Calculated properties

| crystal | symmetry | case | method | remark | result |
|---|---|---|---|---|---|
| ordered PbSnTe1.25Se0.75 | Cm | - | HSE06 | doubtful: it includes the strain energy of another functional's geometry | ΔH_f -0.4 eV per atom |
| Hg2Zn3Te5 | R3m | (11-20) surface, 6.6 Å film | HSE06 | - | theoretical band gap 2.0 eV |
| ordered Zr0.5Ti0.5Ge2O6 | C2 | - | r2SCAN | - | a 10.13 Å; lattice constant b 9.107 Å; c 5.617 Å |
| SnZnS2 | Cm | sheet, 3 layers | rev-vdW-DF2 | doubtful | VBM depth below vacuum 6.0 eV |
| YbNi2 | Fd-3m | neutral Yb-on-Ni antisite, 24-atom cell | r2SCAN | - | electronic DOS in a window of about ±0.4 eV centered on the Fermi energy 0.659 states/eV per atom |
| CrCo5Ga4 | P4/mmm | - | PET-OMat-S (machine-learned potential) | - | Voigt–Reuss–Hill shear modulus 72.35 GPa; Young's modulus (Voigt–Reuss–Hill average) 190.8 GPa; C11 229.7 GPa; C12 153.0 GPa; C13 147.1 GPa; C33 226.4 GPa |
| FeCo3Pd2(11-20) surface | P3m1 | film 7.8 angstroms in thickness | PET-OMat-S (machine-learned potential) | - | surface energy γ 1.9 J m⁻² |
| Cd6SSe5 | P31m | (10-10) surface, 19.2 Å film | HSE12s | - | electron affinity 4.3 eV |
| Ag2BC11F10 | Cm | closely spaced dopants | r2SCAN+D3(BJ) | doubtful: the reference from which the result counts may be unsound | E(pair) − E(isolated defects) -2.038 eV |
| HfZrSnSe6 | - | Bi replacing Zr (Bi_{Zr}) in a sheet, on 1 of 4 sublattice sites | PET-MAD-S 1.6 (machine-learned potential) | - | energy of substitution 4.3 eV |
| Sc3Cu4Sn2 | P31m | Pt substituting for Cu (9-fold site), 1 in 12 | HSE06 | doubtful: it includes the strain energy of another functional's geometry | energy of substitution -1.6 eV |
| HfPt9Sn2 | P4/mmm | - | r2SCAN+rVV10+SOC | - | electronic DOS in a window of about ±0.4 eV centered on the Fermi energy 0.298 states/eV per atom |
| ordered TiTa0.5Nb1.5(100) surface | P-1 | film 10.4 angstroms in thickness | HSE06 | - | electronic DOS in a window of about ±0.2 eV centered on the Fermi energy 0.914 states/eV per atom |
| ScMoC2 | - | (11-20)-oriented film, thickness t ≈ 8 Å (ordered-cell indices), Lu substitution at the outermost Sc sites | r2SCAN | - | electronic DOS in a window of about ±0.2 eV centered on the Fermi energy 0.260 states/eV per atom; spin polarization near the Fermi level 46.27 %; largest local spin magnetic moment μ_spin 0.576 μ_B |
| Cd5HgS3Se3 | P3m1 | - | r2SCAN | - | theoretical widest band gap in the vicinity of the Fermi level 0.583 eV; theoretical E_LUMO − E_HOMO 0.583 eV |
| K2CaSn2S4(100) surface | C2/m | film 19.5 angstroms in thickness | HSE06 | - | VBM depth below vacuum 4.4 eV |
| NaLiCa2In2F12 | P3 | - | TM | - | electron band mass 0.55 m0 |
| WC-type MoN | - | Sb replacing Mo (Sb_{Mo}), Sb doping level: 25% | r2SCAN+SOC | - | electronic DOS in a window of about ±0.4 eV centered on the Fermi energy 0.420 states/eV per atom |
| Pd8Si2S(110) surface | C2/m | film 11.5 angstroms in thickness | r2SCAN | - | surface energy γ 1.4 J m⁻² |
| Bi2SbTe | R-3m | (10-10) surface, 8.0 Å film | HSE06 | doubtful | electronic DOS in a window of about ±0.2 eV centered on the Fermi energy 0.374 states/eV per atom |
| Sc2Se3 | R-3m | 2D form, 2L | LDA | - | VBM depth below vacuum 6.4 eV |
| ordered Hf0.8Ti0.2C | I4/m | Sc replacing Ti (Sc_{Ti}), on 1 of 4 sublattice sites | optPBE-vdW | - | electronic DOS in a window of about ±0.4 eV centered on the Fermi energy 0.166 states/eV per atom |
| ScPtCu(110) surface | I4mm | film 9.5 angstroms in thickness | PBEsol | - | electronic DOS in a window of about ±0.2 eV centered on the Fermi energy 0.579 states/eV per atom |
| ordered SnPtS2.5Se1.5 | Pm | neutral missing S atom (v_{S}) (site 5 of 5), 24-site supercell | B3PW91 | doubtful | theoretical widest band gap in the vicinity of the Fermi level 0.966 eV |